First-principles data

[r2SCAN+rVV10] a free-standing (11-20) film of 6 cation layers cut from α (corundum, R-3c) Al2O3, indexed on a 4.8 × 4.8 × 13.0 Å cell, at -2% biaxial strain, bare (remark: not checked against measurements): mean d(M–O_2c) at the surface = 1.72 Å, average net atomic charge (Bader) of surface oxygen with 2 cation neighbors = -1.62 e, mean d(M–O_3c) at the surface = 1.87 Å, average net atomic charge (Bader) of surface oxygen with 3 cation neighbors = -1.66 e